## NbNi2 (Fd-3m, no. 227), biaxial ε∥ = +1.6%, (001) plane
GGA-PBEsol results
density of states within about 0.2 eV of the Fermi level: 1.675 states/eV per atom
energy relative to the unstrained cell: 5.629 meV/atom
mean in-plane stress, positive in tension: 4.798 GPa

## CsPtF6 (R-3m, no. 166), ε_[1-100] = -2%, uniaxial
v2-sregTM results
remark: doubtful: the cells may differ in a second way, such as a distortion that only some of them made, so their differences needn't come from the stated change
density of states within about 0.2 eV of the Fermi level: 1.583 states/eV per atom